First-principles data

Q: What does OFR2 give for a neutral Sn vacancy in Zr5Zn2Sn in Fmmm (32-atom cell, from the pure elements) (remark: doubtful: it includes the strain energy of another functional's geometry)?
A: The formation energy is 3.9 eV.

Task: estimate the GGA-PBEsol result for the copper aluminum germanide Cu12Al3Ge in Im-3m, #229.
Answer: density of states within about 0.4 eV of the Fermi level 0.287 states/eV per atom and energy of mixing from Cu3Ge and Cu3Al in the Pm-3m structure 1.481 meV/atom

Q: What does TM give for a sheet of Sn2S3Te in Pmc21 (2 layers) (remark: doubtful)?
A: The work function is 5.7 eV.

Q: What does r2SCAN+D3(BJ)-ATM give for the neutral point defect Vac(In) in intermetallic NaIn3 in Pm-3m, #221 (In-rich case, periodic cell with 32 atoms)?
A: The formation energy is 0.6 eV.

Q: What does GGA-PBEsol give for a neutral La vacancy (16-fold site) in La4SbN2 in P21/m (28-atom cell)?
A: The density of states within about 0.4 eV of the Fermi level is 0.586 states/eV per atom.

Task: estimate the r2SCAN+rVV10 result for Na2PbMnCl6 in R3.
Answer: largest spin moment on one atom 4.557 μB

Q: What does r2SCAN+D4 give for Cd2HgS2Te in I-4m2, #119?
A: The volume is 28 Å³ per atom.

Task: estimate the rVV10 result for Ag2TeI6 in P-31m, #162.
Answer: formation energy -0.5 eV per atom

Q: What does r2SCANh give for Ga4GeSb2Te in I-42m, #121?
A: The theoretical widest gap near the Fermi level is 1.038 eV and the theoretical gap between filled and empty levels is 1.038 eV.

Task: estimate the GGA-PBEsol result for the (100) surface of intermetallic RuCo2Ni3Al6 in P2/m, #10 (slab thickness = 6.0 Å).
Answer: mean distance to the nearest neighbour 2.446 Å, distance between the film's outermost nuclei 4.278 Å and shortest distance between two atoms 2.407 Å

Q: What does r²SCAN give for intermetallic MoFe2Al in Fm-3m, #225 (remark: not the ground state)?
A: The net magnetic moment is 0.2 μB per atom.

Q: What does HSE give for a neutral Mg vacancy (site 5 of 5) in Mg14AgIn in P4/mmm (32-atom cell, from the pure elements) (remark: doubtful: it includes the strain energy of another functional's geometry)?
A: The formation energy is 0.8 eV.

Task: estimate the HSE result for the (110) surface of Pd4NiIn5 in P4/mmm (9.1 Å film).
Answer: theoretical band gap 0.0 eV

Task: estimate the GGA-PBEsol result for L21 Co2MnGa.
Answer: volume 11 Å³ per atom

Q: What does MACE-MPA-0 (machine-learned potential) give for a neutral Ga vacancy (2-fold site) in BaCo2Ga9 in P6/mmm (24-atom cell, from the pure elements)?
A: The formation energy is 1.4 eV.

Task: estimate the PBEsol+DMFT result for the (100) surface of iridium nickel oxide Ir2NiO6 in P4_2/mnm, #136 (slab thickness = 8.9 Å).
Answer: largest lasting moment of a d shell in the paramagnet 1.184 μB, largest instantaneous moment of a d shell 1.583 μB and mass enhancement of the quasiparticles 1.803